First-principles data

Crystal; Symmetry; Case; Theory; Remark; Result
Cu₂NiZnTe₄; I-42m; chromium substitutional on copper, 1 in 8; DFT-HSE06; doubtful: the cells may be in different spin or electronic states, so their differences needn't come from the stated change; net spin magnetisation per cell 8.71 μ_B
KAgF₆; R-3m; cadmium substitutional on silver, 1 in 4; DFT (LDA); -; "net spin magnetisation per cell 3 μ_B; maximum local spin moment 0.386 μ_B"
LaVO4; P21/c; Ti substituting for V, 1 in 4; DFT-r2SCAN; -; "net spin magnetisation per cell 1 μ_B; maximum local spin moment 0.622 μ_B"
CuSbF6; P-31c; Ni substituting for Cu, 1 in 6; DFT-HSE06; -; "net spin magnetisation per cell 1.988 μ_B; maximum local spin moment 1.811 μ_B"
Hf2ZrTiO8; Pm; N substituting for O (site 7 of 8), 12.5% N; mBJ; -; "net spin magnetisation per cell 1 μ_B; maximum local spin moment 0.554 μ_B"
Mg₂Cd₂S₃Te; R3m; arsenic substitutional on tellurium, 1 in 4; DFT-PBEsol; doubtful: the moment doesn't fit the electron count, so bands are partly filled on this k-mesh; "net spin magnetisation per cell 0.556 μ_B; maximum local spin moment 0.192 μ_B"
Rh₅Ni₂; I4/mmm; neutral vacant rhodium site (site 3 of 3), 35-atom cell; optPBE-vdW; doubtful; net spin magnetisation per cell 5.258 μ_B
Ag₂MnSnS₄; I-4; lead substitutional on tin, 1 in 4; r²SCAN+rVV10; -; "net spin magnetisation per cell 0.000 μ_B; maximum local spin moment 4.259 μ_B"
NbAu2; P6/mmm; Co substituting for Nb, 1 in 9; HSE12s; doubtful; net spin magnetisation per cell 2.403 μ_B
LiLa₂FeO₆; R-3; silicon substitutional on iron, 1 in 4; r²SCAN+rVV10; not the ground state; "net spin magnetisation per cell 10 μ_B; maximum local spin moment 2.425 μ_B"
Ruddlesden–Popper Ba₃Sn₂O₇; -; iron substitutional on tin, 1 in 4; DFT-r2SCAN; -; "net spin magnetisation per cell 4 μ_B; maximum local spin moment 3.295 μ_B"
FeSi-type RuSi; -; tellurium substitutional on ruthenium, 1 in 16; DFT-r2SCAN; doubtful; "net spin magnetisation per cell 1.997 μ_B; maximum local spin moment 0.288 μ_B"
ZnTiNb₂O₈; P2; neutral titanium self-interstitial, 24-atom cell; DFT-PBEsol; doubtful: the moment doesn't fit the electron count, so bands are partly filled on this k-mesh; "net spin magnetisation per cell 1.317 μ_B; maximum local spin moment 0.289 μ_B"
Na₂PbMnBr₆; R3; neutral vacant bromine site (site 1 of 2), 30-atom cell; DFT-PBEsol; -; "net spin magnetisation per cell 14 μ_B; maximum local spin moment 4.436 μ_B"
SiC2N4; Pn-3m; Li substituting for C, 1 in 16; r²SCAN+rVV10; -; "net spin magnetisation per cell 3 μ_B; maximum local spin moment 0.948 μ_B"
Cs2SeF2Cl4; I4/mmm; Bi substituting for Se, 1 in 4; AM05; -; "net spin magnetisation per cell 0.979 μ_B; maximum local spin moment 0.144 μ_B"